DFT results

At the r2SCAN+rVV10 level, FeVSe2 (space group P-4m2) shows an average on-site force constant of Fe of 136 N/m, an average on-site force constant of V of 192 N/m and an average on-site force constant of Se of 136 N/m.

According to r2SCAN, MgHgS2 (space group Cm) has an average on-site force constant of Mg of 109 N/m, an average on-site force constant of Hg of 69 N/m and an average on-site force constant of S of 119 N/m.

According to r2SCAN, CaAgP (space group Pnma) has an average on-site force constant of Ca of 85 N/m, an average on-site force constant of Ag of 50 N/m and an average on-site force constant of P of 99 N/m.

At the r2SCAN level, CuAu2F8 (space group P21/c) shows an average on-site force constant of Cu of 210 N/m, an average on-site force constant of Au of 541 N/m and an average on-site force constant of F of 149 N/m.

At the r2SCAN level, K2LiCoH6 (space group P-3m1) shows an average on-site force constant of K of 34 N/m, an average on-site force constant of Li of 74 N/m, an average on-site force constant of Co of 463 N/m and an average on-site force constant of H of 81 N/m.

At the r2SCAN level, MgSn(PO4)2 (space group C2/m) shows an average on-site force constant of Mg of 148 N/m, an average on-site force constant of Sn of 431 N/m, an average on-site force constant of P of 1026 N/m and an average on-site force constant of O of 362 N/m.

According to r2SCAN, TiV2C2 (space group Immm) has an average on-site force constant of Ti of 228 N/m, an average on-site force constant of V of 310 N/m and an average on-site force constant of C of 300 N/m.

At the r2SCAN level, D03 Fe3Co (space group Fm-3m) shows an average on-site force constant of Fe of 194 N/m and an average on-site force constant of Co of 188 N/m.

According to r2SCAN, MgMn2S4 (space group P2/m) has an average on-site force constant of Mg of 94 N/m, an average on-site force constant of Mn of 138 N/m and an average on-site force constant of S of 120 N/m.

At the r2SCAN level, Ni2B (dinickel boride) (space group I4/mcm) shows an average on-site force constant of Ni of 199 N/m and an average on-site force constant of B of 143 N/m.

According to r2SCAN, K2PbO3 (space group P63/mcm) has an average on-site force constant of K of 61 N/m, an average on-site force constant of Pb of 271 N/m and an average on-site force constant of O of 120 N/m.

According to r2SCAN+U, FeCrTeO6 (space group P42nm) has an average on-site force constant of Fe of 247 N/m, an average on-site force constant of Cr of 349 N/m, an average on-site force constant of Te of 690 N/m and an average on-site force constant of O of 250 N/m.

At the r2SCAN level, PbFCl-type calcium hydride chloride (space group P4/nmm) shows an average on-site force constant of Ca of 88 N/m, an average on-site force constant of H of 53 N/m and an average on-site force constant of Cl of 60 N/m.

At the r2SCAN level, KAl3(SO4)2(OH)6 (space group R-3m) shows an average on-site force constant of K of 56 N/m, an average on-site force constant of Al of 336 N/m, an average on-site force constant of H of 279 N/m, an average on-site force constant of S of 1276 N/m and an average on-site force constant of O of 416 N/m.

According to r2SCAN+rVV10, PtGeO4 (space group C2/m) has an average on-site force constant of Pt of 775 N/m, an average on-site force constant of Ge of 377 N/m and an average on-site force constant of O of 277 N/m.

According to r2SCAN, BaMg2Si2 (space group I4/mmm) has an average on-site force constant of Ba of 66 N/m, an average on-site force constant of Mg of 75 N/m and an average on-site force constant of Si of 94 N/m.